Simulation summary

Within DFT-r2SCAN, Ga2Zn3Ca3(021) in Cmcm, No. 63 is found to have a surface energy γ of 0.84 J m⁻².